{"formula": "Ra2ZnN2", "sg": "I4/mmm", "xc": "r²SCAN", "E_f [eV/atom]": -0.4}
{"formula": "Sr2MnO4", "sg": "P21/c", "xc": "r2SCAN+U shifted to the HSE06 gap", "refractive index n in the crystallographic c direction at λ = 589 nm": 1.97, "index of refraction for 589 nm light polarized perpendicular to the bc-plane": 2.04, "RI at 589 nm (along b)": 2.06}
{"formula": "ordered Rb0.25Na0.75O2", "sg": "I4/mmm", "xc": "r²SCAN", "μ_0M_s [T]": 0.26, "spin polarization at the Fermi level [%]": -100}
{"formula": "YScRuIn", "sg": "P4mm", "xc": "r²SCAN", "average Y Bader charge [e]": 1.49, "average Sc Bader charge [e]": 1.47, "average Ru Bader charge [e]": -1.93, "average In Bader charge [e]": -1.03}